compound	symmetry	system	method	average transverse strain [%]
In₃Ga₃N₄As₂	P3m1	+2.25% uniaxial deformation along [0001]	DFT (PBEsol)	-0.638
NbWS2Te2	P3m1	-0.5% uniaxial strain along [1-100]	PBE+D3(BJ)	0.098
Mn₂Co₃Ni₃	P-4m2	+1% uniaxial deformation along [001]	DFT (PBE)	-0.330
ZnV2O4	I41/amd	+2.4% uniaxial strain along [110]	DFT (PBE)	-0.896
Sc2InN3	P-3m1	+1% uniaxial strain along [0001]	r2SCAN meta-GGA	-0.179
NbMoTe₄	P-6m2	-4.5% uniaxial deformation along [11-20]	rVV10	1.927
LiMg₂	P-3m1	+1.5% uniaxial deformation along [11-20]	DFT (PBEsol)	-0.535
InScN₂	P3m1	-2% uniaxial deformation along [1-100]	DFT (PBEsol)	0.775